Simulation summary

crystal, symmetry, case, theory, remark, result
CaF2-type CoSi2, -, "Pd substituting for Co, 25% Pd", TPSS, -, average DOS within approximately ±0.4 eV of the Fermi level 0.329 states/eV per atom
MoNbCN, P3m1, "Sb substituting for Nb, 1 in 9", DFT-PBE, -, average DOS within approximately ±0.4 eV of the Fermi level 0.349 states/eV per atom
Al5Co, P2/m, -, DFT-PBEsol, -, average DOS within approximately ±0.4 eV of the Fermi level 0.412 states/eV per atom
Ti4CN3, R-3m, -, DFT (LDA), -, average DOS within approximately ±0.4 eV of the Fermi level 0.360 states/eV per atom
AgCoSi4, R-3m, -, DFT-PBEsol, -, average DOS within approximately ±0.4 eV of the Fermi level 0.417 states/eV per atom
NbTaHfC3, Imm2, "neutral Nb-on-Hf antisite, 30-atom cell", DFT-r2SCAN, -, average DOS within approximately ±0.4 eV of the Fermi level 0.286 states/eV per atom
Zn3VZr2, R-3m, -, DFT (LDA), -, average DOS within approximately ±0.4 eV of the Fermi level 1.099 states/eV per atom; largest atomic spin magnetic moment 0.000 Bohr magnetons
PdAs2, Pa-3, -, DFT-r2SCAN, -, average DOS within approximately ±0.4 eV of the Fermi level 0.173 states/eV per atom
Hf3ZrN4, Pmmm, -, DFT-r2SCAN, -, average DOS within approximately ±0.4 eV of the Fermi level 0.292 states/eV per atom
TiGeSi, Fdd2, "Zr substituting for Ti, 12.5% Zr", DFT-r2SCAN, -, average DOS within approximately ±0.4 eV of the Fermi level 0.333 states/eV per atom
MoSiC2, P63mc, -, DFT-PBE, -, average DOS within approximately ±0.4 eV of the Fermi level 0.450 states/eV per atom
Li5Al4, P-3m1, "Pb substituting for Al (next to 4 Al and 10 Li), 1 in 16", DFT-PBE, -, average DOS within approximately ±0.4 eV of the Fermi level 0.172 states/eV per atom
NbSi3C4, P3m1, "N substituting for C (site 4 of 4), 25% N", PW91, -, average DOS within approximately ±0.4 eV of the Fermi level 0.218 states/eV per atom
PdMnGe, P-62m, -, DFT (LDA), doubtful, average DOS within approximately ±0.4 eV of the Fermi level 0.507 states/eV per atom
Ni4GeSi3, Pmm2, "As substituting for Si (next to 6 Ni and 4 Si), 16.7% As", LAK, -, average DOS within approximately ±0.4 eV of the Fermi level 0.349 states/eV per atom
IrO2, P42/mnm, "Br substituting for O, 1 in 16", DFT-PBE, -, average DOS within approximately ±0.4 eV of the Fermi level 0.515 states/eV per atom
TaS2, -, "neutral Ta vacancy in a sheet, 36-atom cell", DFT-PBE, -, average DOS within approximately ±0.4 eV of the Fermi level 0.354 states/eV per atom
Au5Ba, P6/mmm, -, DFT-r2SCAN, -, average DOS within approximately ±0.4 eV of the Fermi level 0.368 states/eV per atom
Ir2Co3, C2/m, -, RPBE, -, average DOS within approximately ±0.4 eV of the Fermi level 1.290 states/eV per atom; near-E_F spin polarization -22.60 %; largest atomic spin magnetic moment 1.700 Bohr magnetons
Pd3PtSiGe3, Pm, "neutral Ge interstitial, 32-atom cell", DFT-r2SCAN, -, average DOS within approximately ±0.4 eV of the Fermi level 0.288 states/eV per atom
Si4GeC3, P-43m, "neutral C interstitial, 32-atom cell", DFT (LDA), doubtful, average DOS within approximately ±0.4 eV of the Fermi level 0.194 states/eV per atom
CoPtNi2Si4, P21/m, -, optB86b-vdW, -, average DOS within approximately ±0.4 eV of the Fermi level 0.289 states/eV per atom
Ni7Pt, C2/m, -, DFT-PBE, -, average DOS within approximately ±0.4 eV of the Fermi level 1.507 states/eV per atom; near-E_F spin polarization -66.28 %; largest atomic spin magnetic moment 0.710 Bohr magnetons
W, -, "neutral B in an interstitial position, 32-atom cell", DFT-r2SCAN, -, average DOS within approximately ±0.4 eV of the Fermi level 0.441 states/eV per atom
Cu2MnGaTe4, I-4, -, DFT-PBE, -, average DOS within approximately ±0.4 eV of the Fermi level 0.302 states/eV per atom; near-E_F spin polarization 73.11 %; largest atomic spin magnetic moment 3.817 Bohr magnetons
Nb3Mo3C5N, P31m, -, DFT-r2SCAN, -, average DOS within approximately ±0.4 eV of the Fermi level 0.459 states/eV per atom
WMo3C4, Pmm2, -, DFT-PBE, -, average DOS within approximately ±0.4 eV of the Fermi level 0.214 states/eV per atom
TaTiO4, Cmmm, "neutral Ti-on-Ta antisite, 24-atom cell", DFT-PBEsol, doubtful, average DOS within approximately ±0.4 eV of the Fermi level 0.431 states/eV per atom; near-E_F spin polarization 36.15 %
WSTe, P3m1, "neutral W-site vacancy (site 1 of 4), 36-atom cell", DFT-PBE, -, average DOS within approximately ±0.4 eV of the Fermi level 0.233 states/eV per atom
WSiC2, P63mc, "neutral H interstitial, 32-atom cell", DFT (LDA), -, average DOS within approximately ±0.4 eV of the Fermi level 0.392 states/eV per atom
Mo3PtSe8, Pmm2, "neutral Se-site vacancy (site 1 of 4), 24-atom cell", DFT (LDA), -, average DOS within approximately ±0.4 eV of the Fermi level 0.299 states/eV per atom
Sn3In3Na2, Pmmm, -, DFT-PBEsol, -, average DOS within approximately ±0.4 eV of the Fermi level 0.477 states/eV per atom